Simulation summary

* GaN, Ga–Cd complex (Ga_i–Cd_Ga), charge 0, atom: Cd with 4 N at 2.12 to 2.29 Å and 1 Ga at 2.71 Å, part of the defect: PBEsol ΔSCF on r2SCAN geometries (remark: such values missed their lab check, which had only other elements) Cd 3d binding energy minus that of cadmium substituting for gallium in charge state -1 0.94 eV
* CdTe, As–As complex (As_Te–As_Te), charge +2, atom: Cd with 1 As at 2.63 Å and 3 Te at 2.73 to 3.23 Å, 2.6 Å from the defect: HSE06 ΔSCF on r2SCAN geometries (remark: such values missed their lab check, which had only other elements) Cd 3d binding energy shift with respect to the pristine bulk 0.68 eV